DFT results

Calculations on ordered Ge₀.₂₅Si₀.₇₅ [P3m1] with GLLB-SC yield an electron band mass of 0.28 m_e.
With GLLB-SC, we obtain for Cs₂NO₆P [Pm] (remark: doubtful) an electron band mass of 4.55 m_e.